DFT results

formula & system & method & remark & initial-state O 1s core-level shift (CLS) from the mean O binding energy in the defect-free film [eV] & initial-state O 1s core-level shift (CLS) from the same atom's binding energy in the pristine structure [eV] \\
\hline
In-Ga-Zn oxide (amorphous, 2:3:1 metal atomic ratio) & O atom (bonded to 1 In and 2 Ga; 2.98 Å from the defect) at an O vacancy (charge +2; the missing O was bonded to 2 In and 2 Ga; nearest metals Ga at 2.2 Å, In at 2.4 Å, In at 2.5 Å, Ga at 3.0 Å and Ga at 3.3 Å) & DFT-r2SCAN & not checked against measurements; a learned potential made the glass; without the cell's charged background, about 0.2 eV higher per unit of positive charge; with the core hole its sign may differ & 0.39 & 0.25 \\
amorphous Ga-Zn-O with Ga:Zn = 1:5 & O atom (bonded to 2 Ga and 1 Zn; 3.02 Å from the defect) at an O vacancy holding one H (charge +1; as H on metal; the missing O was bonded to 1 Ga and 2 Zn; nearest metals Ga at 1.7 Å, Zn at 1.9 Å, Zn at 2.1 Å, Ga at 3.2 Å and Zn at 3.2 Å) & DFT-r2SCAN & not checked against measurements; a learned potential made the glass; without the cell's charged background, about 0.2 eV higher per unit of positive charge; with the core hole its sign may differ & 0.35 & 0.13 \\
In-Ga-Zn oxide (amorphous, 1:1:2 metal atomic ratio) & O atom (bonded to 3 In and 1 Zn; 3.74 Å from the defect) at interstitial H (charge -1; as a hydroxyl; nearest metals Ga at 2.3 Å, Ga at 2.4 Å, In at 2.8 Å, In at 2.8 Å and Zn at 2.9 Å) & DFT-r2SCAN & not checked against measurements; a learned potential made the glass; it may ionize in a larger cell; metals trap two of the electrons, and in HSE06 such forms are almost never as stable as charge +1; includes a lasting rearrangement of the glass; without the cell's charged background, about 0.2 eV higher per unit of positive charge; with the core hole its sign may differ & -0.24 & -0.01 \\
amorphous In-Zn-O with In:Zn = 1:3 & O atom (bonded to 1 In and 3 Zn; 3.99 Å from the defect) at an O vacancy with one H 3.4 Å away (charge -1; as H on metal; the missing O was bonded to 3 In and 1 Zn; the metals nearest to the vacant site are In at 1.7 Å, Zn at 2.0 Å, Zn at 2.2 Å, Zn at 2.7 Å and Zn at 3.0 Å) & DFT-r2SCAN & not checked against measurements; a learned potential made the glass; it may ionize in a larger cell; metals trap two of the electrons, and in HSE06 such forms are almost never as stable as charge +1; without the cell's charged background, about 0.2 eV higher per unit of positive charge; with the core hole its sign may differ & 0.50 & 0.03 \\
amorphous Ga-Zn-O with Ga:Zn = 5:1 & O atom (bonded to 2 Ga and 1 Zn; 3.92 Å from the defect) at interstitial H (charge -1; as H on metal; nearest metals Ga at 1.7 Å, Ga at 1.9 Å, Ga at 2.7 Å, Ga at 3.3 Å and Ga at 3.4 Å) & DFT-r2SCAN & not checked against measurements; a learned potential made the glass; usually not the lowest form at this charge; without the cell's charged background, about 0.2 eV higher per unit of positive charge; with the core hole its sign may differ & -0.08 & -0.26 \\
In-Ga-Zn oxide (amorphous, 3:2:1 metal atomic ratio) & O atom (of a hydroxyl; neighbours Zn at 2.03 Å (which has 3 O), In at 2.23 Å (6 O); H at 0.985 Å; 0.98 Å from the defect) at interstitial H (charge +1; as a hydroxyl; nearest metals Zn at 2.4 Å, In at 2.6 Å, Zn at 2.8 Å, Ga at 3.2 Å and Ga at 3.4 Å) & DFT-r2SCAN & not checked against measurements; a learned potential made the glass; without the cell's charged background, about 0.2 eV higher per unit of positive charge; with the core hole its sign may differ & 0.36 & 0.53 \\
amorphous InGaZnO4 (cooled at 3 K/ps) & O atom (bonded to 2 In and 2 Ga; 3.34 Å from the defect) at an O vacancy (charge 0; the missing O was bonded to 1 In, 1 Ga and 1 Zn; nearest metals Ga at 1.6 Å, Zn at 1.6 Å, In at 1.9 Å, Ga at 3.5 Å and Ga at 3.6 Å) & DFT-r2SCAN & not checked against measurements; a learned potential made the glass; with the core hole its sign may differ & 0.73 & 0.01 \\
amorphous In-Ga-O with In:Ga = 1:2 & O atom (bonded to 3 Ga; 2.19 Å from the defect) at an O vacancy (charge +2; the missing O was bonded to 3 Ga; nearest metals Ga at 1.9 Å, Ga at 2.1 Å, Ga at 2.4 Å, Ga at 3.1 Å and In at 3.3 Å) & DFT-r2SCAN & not checked against measurements; a learned potential made the glass; without the cell's charged background, about 0.2 eV higher per unit of positive charge; with the core hole its sign may differ & 0.95 & 0.73 \\
a-Ga2O3 & O atom (bonded to 3 Ga; 3.24 Å from the defect) at an O vacancy holding one H (charge -1; as H on metal; the missing O was bonded to 3 Ga; nearest metals Ga at 1.9 Å, Ga at 1.9 Å, Ga at 2.0 Å, Ga at 2.6 Å and Ga at 3.2 Å) & DFT-r2SCAN & not checked against measurements; a learned potential made the glass; metals trap two of the electrons; without the cell's charged background, about 0.2 eV higher per unit of positive charge; with the core hole its sign may differ & -0.07 & 0.02 \\
amorphous In-Zn-O with In:Zn = 2:1 & O atom (bonded to 4 Zn; 3.57 Å from the defect) at interstitial H (charge -1; as a hydroxyl; nearest metals Zn at 2.4 Å, Zn at 2.5 Å, Zn at 2.5 Å, Zn at 2.6 Å and In at 3.0 Å) & DFT-r2SCAN & not checked against measurements; a learned potential made the glass; it may ionize in a larger cell; metals trap two of the electrons, and in HSE06 such forms are almost never as stable as charge +1; without the cell's charged background, about 0.2 eV higher per unit of positive charge; with the core hole its sign may differ & -0.18 & -0.13 \\
amorphous In-Ga oxide (In:Ga = 2:1) & O atom (bonded to 3 In and 1 Ga; 3.94 Å from the defect) at an O vacancy with one H 2.6 Å away (charge -1; as H on metal; the missing O was bonded to 2 In and 1 Ga; the metals nearest to the vacant site are In at 1.4 Å, In at 1.9 Å, Ga at 2.2 Å, In at 3.4 Å and In at 3.4 Å) & DFT-r2SCAN & not checked against measurements; a learned potential made the glass; metals trap two of the electrons, and in HSE06 such forms are almost never as stable as charge +1; without the cell's charged background, about 0.2 eV higher per unit of positive charge; with the core hole its sign may differ & 0.41 & -0.04 \\
amorphous In-Ga-O with In:Ga = 1:5 & O atom (bonded to 3 Ga; 2.02 Å from the defect) at interstitial H (charge +1; as a hydroxyl; nearest metals Ga at 2.4 Å, Ga at 2.5 Å, Ga at 2.7 Å, Ga at 2.7 Å and In at 3.5 Å) & DFT-r2SCAN & not checked against measurements; a learned potential made the glass; includes a lasting rearrangement of the glass; without the cell's charged background, about 0.2 eV higher per unit of positive charge; with the core hole its sign may differ & 0.68 & 0.39 \\
In-Ga-Zn oxide (amorphous, 4:1:1 metal atomic ratio) & O atom (bonded to 1 In, 1 Ga and 1 Zn; 3.29 Å from the defect) at an O vacancy with one H 3.6 Å away (charge -1; as H on metal; the missing O was bonded to 2 In, 1 Ga and 1 Zn; the metals nearest to the vacant site are Zn at 1.8 Å, In at 1.8 Å, Zn at 2.5 Å, In at 2.7 Å and In at 3.5 Å) & DFT-r2SCAN & not checked against measurements; a learned potential made the glass; it may ionize in a larger cell; metals trap two of the electrons, and in HSE06 such forms are almost never as stable as charge +1; without the cell's charged background, about 0.2 eV higher per unit of positive charge; with the core hole its sign may differ & 0.06 & -0.24 \\
amorphous In-Zn-O with In:Zn = 1:2 & O atom (bonded to 1 In and 3 Zn; 3.37 Å from the defect) at an O vacancy (charge 0; the missing O was bonded to 1 In and 3 Zn; nearest metals Zn at 1.7 Å, In at 2.4 Å, Zn at 2.4 Å, Zn at 2.7 Å and Zn at 3.0 Å) & DFT-r2SCAN & not checked against measurements; a learned potential made the glass; with the core hole its sign may differ & 0.28 & 0.23 \\
In-Ga-Zn oxide (amorphous, 2:1:2 metal atomic ratio) & O atom (bonded to 1 In and 3 Zn; to 2 In and 2 Zn without the defect; 3.61 Å from the defect) at an O vacancy (charge +2; the missing O was bonded to 1 In and 3 Zn; nearest metals Zn at 1.9 Å, Zn at 2.4 Å, Zn at 2.4 Å, In at 2.6 Å and Zn at 3.1 Å) & DFT-r2SCAN & not checked against measurements; a learned potential made the glass; without the cell's charged background, about 0.2 eV higher per unit of positive charge; with the core hole its sign may differ & -0.18 & -0.40 \\
amorphous Ga-Zn oxide (Ga:Zn = 2:1) & O atom (bonded to 2 Ga and 1 Zn; 2.87 Å from the defect) at interstitial H (charge -1; as a hydroxyl; nearest metals Zn at 2.3 Å, Ga at 2.4 Å, Ga at 2.5 Å, Ga at 2.7 Å and Ga at 2.8 Å) & DFT-r2SCAN & not checked against measurements; a learned potential made the glass; metals trap two of the electrons; includes a lasting rearrangement of the glass; without the cell's charged background, about 0.2 eV higher per unit of positive charge; with the core hole its sign may differ & 0.02 & 0.23 \\
In-Ga-Zn oxide (amorphous, 3:1:1 metal atomic ratio) & O atom (bonded to 1 In, 1 Ga and 2 Zn; to 2 In, 1 Ga and 2 Zn without the defect; 2.73 Å from the defect) at interstitial H (charge -1; as H on metal; nearest metals Zn at 1.7 Å, In at 1.8 Å, Zn at 2.8 Å, Ga at 3.1 Å and In at 3.2 Å) & DFT-r2SCAN & not checked against measurements; a learned potential made the glass; usually not the lowest form at this charge; without the cell's charged background, about 0.2 eV higher per unit of positive charge; with the core hole its sign may differ & -0.14 & 0.06 \\
In-Ga-Zn oxide (amorphous, 2:1:3 metal atomic ratio) & O atom (bonded to 3 In and 1 Zn; 3.66 Å from the defect) at an O vacancy holding one H (charge -1; as H on metal; the missing O was bonded to 2 In, 1 Ga and 1 Zn; nearest metals In at 1.8 Å, In at 2.2 Å, Ga at 2.4 Å, Zn at 2.8 Å and Zn at 3.4 Å) & DFT-r2SCAN & not checked against measurements; a learned potential made the glass; it may ionize in a larger cell; metals trap two of the electrons, and in HSE06 such forms are almost never as stable as charge +1; includes a lasting rearrangement of the glass; without the cell's charged background, about 0.2 eV higher per unit of positive charge; with the core hole its sign may differ & -0.26 & 0.33 \\
amorphous Ga-Zn-O with Ga:Zn = 1:1 & O atom (bonded to 2 Ga and 1 Zn; 3.78 Å from the defect) at an O vacancy holding two H (charge 0; as two H on metals; the missing O was bonded to 2 Ga and 1 Zn; nearest metals Ga at 1.7 Å, Ga at 2.9 Å, Ga at 3.1 Å, Zn at 3.6 Å and Ga at 3.7 Å) & DFT-r2SCAN & not checked against measurements; a learned potential made the glass; includes a lasting rearrangement of the glass; with the core hole its sign may differ & 0.58 & 0.36 \\
In-Ga-Zn oxide (amorphous, 5:1:6 metal atomic ratio) & O atom (bonded to 1 In and 2 Zn; to 2 In and 2 Zn without the defect; 3.73 Å from the defect) at interstitial H (charge +1; as a hydroxyl; nearest metals In at 2.6 Å, In at 2.6 Å, Zn at 2.7 Å, Zn at 2.7 Å and In at 3.0 Å) & DFT-r2SCAN & not checked against measurements; a learned potential made the glass; without the cell's charged background, about 0.2 eV higher per unit of positive charge; with the core hole its sign may differ & -0.29 & -0.02 \\
In-Ga-Zn oxide (amorphous, 1:2:1 metal atomic ratio) & O atom (bonded to 1 Ga and 2 Zn; 3.32 Å from the defect) at an O vacancy holding two H (charge 0; as two H on metals; the missing O was bonded to 2 Ga and 1 Zn; nearest metals Zn at 1.7 Å, Ga at 1.9 Å, Ga at 2.1 Å, Ga at 3.1 Å and Zn at 3.3 Å) & DFT-r2SCAN & not checked against measurements; a learned potential made the glass; with the core hole its sign may differ & -0.29 & 0.13 \\
amorphous In-Ga-O with In:Ga = 3:1 & O atom (bonded to 2 In and 1 Ga; 1.56 Å from the defect) at interstitial H (charge -1; as a hydroxyl; nearest metals Ga at 2.7 Å, Ga at 2.7 Å, In at 2.8 Å, In at 2.8 Å and Ga at 3.2 Å) & DFT-r2SCAN & not checked against measurements; a learned potential made the glass; metals trap two of the electrons, and in HSE06 such forms are almost never as stable as charge +1; includes a lasting rearrangement of the glass; without the cell's charged background, about 0.2 eV higher per unit of positive charge; with the core hole its sign may differ & 0.35 & 0.30 \\